{"compound": "4H-SiC", "system": "Al-Cl pair (AlSi–ClC), 4H polytype, charge +1, spin 1/2, on the hexagonal site of C and the hexagonal site of Si, about Cs symmetry, nucleus: Si with 3 C at 1.83 Å, 1 Cl at 2.48 Å and 3 Si at 2.62 to 2.64 Å, with the most spin", "method": "PBEsol on HSE06 geometries", "remark": "the isotropic part lacks core polarization", "isotropic HFCC of ²⁹Si [MHz]": -82.8, "anisotropic ²⁹Si hyperfine constant b (A∥ = a + 2b) [MHz]": -35.8}